{"compound": "LaCl3(10-10) facet", "system": "reaction La(dmae)2* + Cl* → La vacancy + LaCl(dmae)2(g) (dmae = 2-dimethylaminoethoxide) at a top La atom (originally bonded to 8 Cl), 1.96 nm² cell", "method": "r²SCAN+rVV10", "remark": "not checked against measurements", "etch product desorption energy [eV]": 5.07}
{"compound": "HfO2(-111) (monoclinic, fluorinated surface, 18.3 F/nm²)", "system": "reaction Hf(NH2)3* + F* → Hf vacancy + HfF(NH2)3(g) at a top Hf atom (originally bonded to 6 F; already out on the surface, 6.3 Å from its lattice site), in a rebuilt form of the surface, 1.31 nm² cell", "method": "HSE06-D3(BJ)//r²SCAN+rVV10", "remark": "not checked against measurements; the surface has many rebuilt forms, and lower ones may exist; the surface is metastable, as it has a lower form", "etch product desorption energy [eV]": 3.88}